DFT results

With LDA, we obtain for CaZrO3 perovskite (+3% biaxially strained (001) film, Cc structure, pseudocubic axes ordered a ≤ b) (remark: the same calculation in r2SCAN+rVV10 missed its lab check; r2SCAN+rVV10 missed a lab check of how strain shifts anatase's soft mode) a soft-mode frequency along the a axis of 247 cm⁻¹, a soft TO mode frequency for E ∥ b of 247 cm⁻¹, a fractional soft-mode contribution to ε_ion along a of 0.16 and a Δε_soft/ε_ion along b of 0.16.

Calculations on (Y + Cl)-doped rutile TiO2 (16-f.u. cell, 1 Ti replaced with Y, 1 O replaced with Cl) (most stable ordering identified (Cm), optimized at zero stress, undistorted rutile axes labeled so that a ≤ b) with LDA (remark: the same calculation in r2SCAN+rVV10 missed its lab check; the rutile cell can't hold a distortion that may lower it; the cell is polar, so this may be a frozen ferroelectric's response; its symmetry isn't settled; undoped rutile TiO2 comes out much too soft) yield a soft-mode frequency along the a axis of -13 cm⁻¹, a soft TO mode frequency for E ∥ b of -13 cm⁻¹, a soft-mode frequency ωs in the c direction of 77 cm⁻¹, a fractional soft-mode contribution to ε_ion along a of 0.49, a Δε_soft/ε_ion along b of 0.49 and a soft-mode fraction of the ionic dielectric tensor component ε_ion,cc of 0.40.

Calculations on B1 CaO with 2 substitutional Ba on the Ca sublattice per 16-formula-unit supercell (one quasi-random cell, stress-free, space group Fmmm, pseudocubic axes a ≤ b ≤ c) with GGA-PBEsol (remark: the same calculation in r2SCAN+rVV10 missed its lab check) yield a soft-mode frequency along the a axis of 93 cm⁻¹, a soft TO mode frequency for E ∥ b of 93 cm⁻¹, a soft-mode frequency ωs in the c direction of 111 cm⁻¹, a fractional soft-mode contribution to ε_ion along a of 0.15, a Δε_soft/ε_ion along b of 0.15 and a soft-mode fraction of the ionic dielectric tensor component ε_ion,cc of 0.35.

Calculations on Pb-alloyed CaTiO3 perovskite with 1 Pb on the Ca sublattice per 8 formula units (σ = 0, SG Pm, apc ≤ bpc ≤ cpc) with GGA-PBEsol (remark: the same calculation in r2SCAN+rVV10 missed its lab check; the perovskite cell's tilts and polarity may come from its cation order; the cell is polar, so this may be a frozen ferroelectric's response) yield a soft-mode frequency along the a axis of 65 cm⁻¹, a soft TO mode frequency for E ∥ b of 92 cm⁻¹, a soft-mode frequency ωs in the c direction of 107 cm⁻¹, a fractional soft-mode contribution to ε_ion along a of 0.82, a Δε_soft/ε_ion along b of 0.78 and a soft-mode fraction of the ionic dielectric tensor component ε_ion,cc of 0.45.